[r2SCAN meta-GGA] TiWMn2 in P4/mmm, no. 123: real part ε_1 of the complex permittivity for 633 nm light = 20, Im(ε) at 633 nm = 45
[r2SCAN meta-GGA] Ru2GaB2 in I4/mmm, no. 139: resistivity–mean free path product along the worst axis = 49.7 ×10⁻¹⁶ Ω m²
[r2SCAN meta-GGA] Ca3Pd2Ge4 in C2/m, no. 12: cell volume per atom = 21 Å³ per atom
[r2SCAN meta-GGA] BiCdIrO6 in P-31c: minimum Ir–O interatomic distance = 1.93 Å, minimum Bi–O interatomic distance = 2.18 Å, minimum Cd–O interatomic distance = 2.32 Å
[r2SCAN meta-GGA] MgAg3Ga3 in R-3: reflectivity (450 nm) = 69 %, reflectivity (550 nm) = 63 %, reflectivity (633 nm) = 58 %, reflectivity (650 nm) = 57 %
[HSE06 hybrid DFT] Cs3LiIrO4 in C2/c, no. 15: calculated minimum direct band gap = 2.55 eV
[r2SCAN+rVV10] ZnIn6Sb2 in P-62m, no. 189: minimum Zn–In interatomic distance = 2.90 Å, minimum In–Sb interatomic distance = 3.04 Å
[r2SCAN meta-GGA] TiVSe3 in R-3, no. 148: Pugh's ductility index (B/G) = 1.56, compressional wave velocity = 5.01 km/s, transverse sound velocity = 2.94 km/s, mean sound velocity v_m = 3.26 km/s, characteristic Debye temperature Θ = 354 K, glass limit of κ_lat = 0.81 W m⁻¹ K⁻¹